Computed values

[r2SCAN+rVV10] ZnSnAs1.792Sb0.208 (I-42d, No. 122), random solid solution: average first-neighbour Zn–Sb interatomic distance = 2.60 Å, average first-neighbour Zn–As interatomic distance = 2.46 Å, average first-neighbour Sn–Sb interatomic distance = 2.77 Å, average first-neighbour Sn–As interatomic distance = 2.62 Å
[r2SCAN+rVV10] LiSO3Cl (C2/m, No. 12): exfoliation energy per unit area = 12.0 meV Å⁻², energy per atom required to isolate a layer from the bulk = 33 meV/atom, IE (monolayer) = 8.16 eV, electron affinity (EA) of a single layer = 2.32 eV, overall nucleus-to-nucleus thickness of the 2D sheet = 6.85 Å